Calculated properties

[r2SCAN+U with independent particles and HSE06's gap, where absorption reaches 1 per μm] NdCu₃Fe₄O₁₂ in Im3̄, gap: HSE06, wavelength: 589, thickness: 50: threshold energy hν for an absorption coefficient of 1 per micron = 2.08 eV
[isotropic Eliashberg theory in r2SCAN] Pd2Si in I4/mmm: T_c from the isotropic Eliashberg equations using r2SCAN with any SOC correction applied = 0.0 K
[DD-RSH-CAM with spin-orbit coupling] CdZn4Se5 in I-4m2: computed lowest direct band-to-band transition energy minus band gap in DD-RSH-CAM = 0.00 eV
[r2SCAN] In₂SnO₄ in Ama2: mass density = 5.29 g/cc, energy relative to the most stable decomposition products = 248 meV per atom, cohesive energy = 4.25 eV/atom